Simulation summary

Task: estimate the r2SCAN+U+rVV10 result for tetragonal Sr₂VO₃Cl (No. 129).
Answer: net moment 0.0 μB/atom

Task: estimate the DFT (r2SCAN) result for orthorhombic SrCaMg₂Si₂ (No. 31).
Answer: net moment 0.0 μB/atom

Q: What does r2SCAN+rVV10 give for monoclinic potassium bisulfide (KSH) (No. 11)?
A: The net moment is 0.0 μB/atom.

Task: estimate the DFT (PBEsol) result for monoclinic Cd₂Mn₃O₈ (No. 12).
Answer: net moment 0.2 μB/atom

Q: What does DFT (r2SCAN) give for L12 Pt₃Zn?
A: The net moment is 0.0 μB/atom.

Task: estimate the DFT (r2SCAN) result for tetragonal Li₃BeF₅ (No. 129).
Answer: net moment 0.0 μB/atom

Task: estimate the DFT (r2SCAN) result for rhombohedral Li₂SrZnN₂ (No. 166).
Answer: net moment 0.0 μB/atom

Q: What does r2SCAN+U give for orthorhombic NaV₂O₄ (No. 59) (remark: the magnetic order is undecided)?
A: The net moment is 0.4 μB/atom.

Task: estimate the DFT (r2SCAN) result for KAu2 (Fd-3m).
Answer: net moment 0.0 μB/atom

Task: estimate the DFT (r2SCAN) result for NaAuSb (Pmmn).
Answer: net moment 0.0 μB/atom

Task: estimate the r2SCAN+rVV10 result for monoclinic UO₂Cl₂·H₂O (No. 11).
Answer: net moment 0.0 μB/atom

Task: estimate the hybrid DFT (HSE06) result for LuAsO4 (I41/amd).
Answer: net moment 0.0 μB/atom

Q: What does DFT (PBE) give for rhombohedral Ho₆WO₁₂ (No. 148) (remark: 4f moments left out)?
A: The net moment is 0.0 μB/atom.

Task: estimate the DFT (r2SCAN) result for orthorhombic LiLaAu₄O₈ (No. 25).
Answer: net moment 0.0 μB/atom

Q: What does r2SCANh give for hexagonal RaPtO₃ (No. 186)?
A: The net moment is 0.0 μB/atom.

Q: What does DFT (r2SCAN) give for monoclinic Li₁₀Ge₅IrO₁₈ (No. 13) (remark: the magnetic order is undecided)?
A: The net moment is 0.0 μB/atom.

Q: What does DFT (PBE) give for trigonal RbAu₃O₂ (No. 164)?
A: The net moment is 0.0 μB/atom.

Task: estimate the DFT (r2SCAN) result for hexagonal YMnTl (No. 189) (remark: the magnetic order is undecided).
Answer: net moment 0.5 μB/atom

Task: estimate the DFT (PBE) result for tetragonal ThTc₂Si₂ (No. 139).
Answer: net moment 0.0 μB/atom

Task: estimate the DFT (r2SCAN) result for hexagonal Lu₃Co₁₁B₄ (No. 191) (remark: the magnetic order is undecided).
Answer: net moment 0.6 μB/atom

Task: estimate the r2SCANh result for cubic Mg₄P₂Po (No. 227).
Answer: net moment 0.0 μB/atom

Q: What does DFT (PBE) give for GdPd6Pt (Fm-3m)?
A: The net moment is 0.9 μB/atom.

Q: What does r2SCAN+rVV10 give for trigonal TlTeBrCl₆ (No. 156)?
A: The net moment is 0.0 μB/atom.

Q: What does DFT (PBE) give for orthorhombic sodium tetrahydroborate (NaBH₄) (No. 36)?
A: The net moment is 0.0 μB/atom.

Q: What does hybrid DFT (HSE06) give for α-quartz beryllium difluoride (No. 152)?
A: The net moment is 0.0 μB/atom.

Q: What does DFT (r2SCAN) give for triclinic Na₅Fe₂OsO₈ (No. 2)?
A: The net moment is 0.4 μB/atom.

Q: What does DFT (PBE) give for tetragonal cadmium metaphosphate (CdP₂O₆) (No. 121)?
A: The net moment is 0.0 μB/atom.

Task: estimate the DFT (PBE) result for orthorhombic K₂CoMn₂S₄ (No. 21).
Answer: net moment 0.0 μB/atom

Task: estimate the DFT (PBE) result for tetragonal Ta₃Ni₅ (No. 123).
Answer: net moment 0.1 μB/atom

Task: estimate the DFT (PBE) result for orthorhombic CeSi₅ (No. 71).
Answer: net moment 0.0 μB/atom

Task: estimate the r2SCAN+U result for tetragonal Sr₂MnGaO₅ (No. 129).
Answer: net moment 0.0 μB/atom

Q: What does r2SCANh give for trigonal Au₃In(CN)₆ (No. 162)?
A: The net moment is 0.0 μB/atom.